Simulation summary

PBEsol gives the Ca2 Mg1 Ni2(100) surface (Immm) (8.3 Å film) a vacuum work function of 3.2 eV.

PBEsol predicts that the Ca3 In2 Mg3(10-10) surface (P-62m) (20.8 Å film) has a vacuum work function of 3.2 eV.

MS1 predicts that the Ca2 O7 V2(110) surface (C2/m) (16.7 Å film) (remark: doubtful: it includes the strain energy of another functional's geometry) has a γ_surf of 0.5 J/m^2.

MACE-MPA-0 (machine-learned potential) gives the point defect V_{Se} (q = 0) (site 2 of 3) in S5 Se3 Sn3 Ti1 (P1) (24-atom cell, from the pure elements) (remark: doubtful: it includes the strain energy of another functional's geometry) a formation energy E_f of 1.1 eV.